Simulation summary

Calculations on a Fe-for-Cu substitution (Fe_Cu) in Al3Cu2 (P-3m1) (1/12 substitution) with OFR2 yield a density of states within about 0.4 eV of the Fermi energy of 0.265 states/eV per atom.
With DFT-LDA, we obtain for Y2IrNi3Ga4 (P-4m2) a density of states within about 0.4 eV of the Fermi energy of 0.611 states/eV per atom.
With HSE06 hybrid DFT, we obtain for Zn substituting for Cu (next to 6 Cu and 6 Ni) in CoNiCu2 (P-6m2) (25% Zn) a density of states within about 0.4 eV of the Fermi energy of 0.349 states/eV per atom, a spin polarization ratio near the Fermi energy of -33.09 %, a net spin magnetic moment per cell of 5.02 Bohr magnetons and a maximum local spin moment of 2.120 Bohr magnetons.
Calculations on a vanadium-for-Mo substitution (11-fold site) in Al8Mo3 (C2/m) (1/9 substitution) with HSEsol+SOC yield a density of states within about 0.4 eV of the Fermi energy of 0.161 states/eV per atom.
Calculations on Pd7Pt2 (P-31m) with DFT-LDA yield a density of states within about 0.4 eV of the Fermi energy of 1.710 states/eV per atom.
Calculations on a neutral La vacancy (8-fold site) in La2Pt3PdSn2 (P3m1) (32-atom cell) with HSE06 hybrid DFT yield a density of states within about 0.4 eV of the Fermi energy of 0.436 states/eV per atom.
With revTPSS, we obtain for a W-for-Nb substitution (W_Nb) in Al5Nb (C2/c) (1/6 substitution) (remark: doubtful: the average over energy may be far from the value at the Fermi level itself, and can even change the other way) a density of states within about 0.4 eV of the Fermi energy of 0.260 states/eV per atom.
Calculations on a Sb-for-Ga substitution (Sb_Ga) in MAX-phase GaV2C (1/8 substitution) with r²SCAN+rVV10 yield a density of states within about 0.4 eV of the Fermi energy of 0.585 states/eV per atom.
Calculations on a Pt-for-Pd substitution (Pt_Pd) (next to 2 Cu, 3 In and 7 Pd) in InCuPd4 (C2/m) (1/24 substitution) with r²SCAN+SOC yield a density of states within about 0.4 eV of the Fermi energy of 0.495 states/eV per atom.
Calculations on a neutral Cr vacancy in CrMnRuSb (F-43m) (32-atom cell) with DFT (PBEsol) (remark: doubtful) yield a density of states within about 0.4 eV of the Fermi energy of 0.438 states/eV per atom, a spin polarization ratio near the Fermi energy of 73.47 %, a net spin magnetic moment per cell of 16.09 Bohr magnetons and a maximum local spin moment of 3.396 Bohr magnetons.
With HSE06 hybrid DFT, we obtain for NiZr3Si3 (C2/m) a density of states within about 0.4 eV of the Fermi energy of 0.348 states/eV per atom.
With DFT (PBEsol), we obtain for an O-for-N substitution (O_N) in InSc2MgN (P4/mmm) (1/8 substitution) a density of states within about 0.4 eV of the Fermi energy of 0.257 states/eV per atom.